DFT results

r2SCAN meta-GGA run on Si dangling bond back-bonded to three Si atoms near the HfSiO₄/Si(001) interface, 0.6 Å into the Si from interface 1, the upper (001) face of Si against HfSiO4, total charge 0, reaction: Si• + H2S → Si-SH + H (remark: one path at one site in one model; the released atom ends up bonded, not free; an end point may not be fully relaxed; the path dips below its start; not checked against measurements) finished: E_IS − E(DB⁰) − E(H₂S, gas) = 0.39 eV